Q: What does rigid-ion Morse (force field) give for CaZnFe4O8 (R3m, no. 160) (-3% uniaxial strain along [1-100])?
A: The volume is 10.8 Å³/atom.